DFT results

Task: estimate the transition-state theory on HSE06-D3(BJ)//r2SCAN+rVV10 result for the reaction O-H* + TiCl4 → O-TiCl3* + HCl (first ligand exchange) on hydroxylated monoclinic ZrO2(-111), with 4.5 bridging OH per nm² (1.33 nm² cell) (remark: r2SCAN+rVV10 missed its lab check on barriers).
Answer: log10 of the rate constant in s⁻¹ from the adsorbed state at 100 °C 2.1, log10 of the rate constant in s⁻¹ from the adsorbed state at 200 °C 4.3, log10 of the rate constant in s⁻¹ from the adsorbed state at 300 °C 5.7 and log10 of the rate constant in s⁻¹ from the adsorbed state at 400 °C 6.7